Computed values

| Compound | Space group | Functional | Remark | Enthalpy of mixing ΔH_mix from the R3 end members Zn3Al2Se6 and Cd3Al2Se6 [meV per atom] |
|---|---|---|---|---|
| Al2Cd2ZnSe6 | P1, triclinic | DFT-LDA | doubtful: it includes the strain energy of another functional's geometry | 1.369 |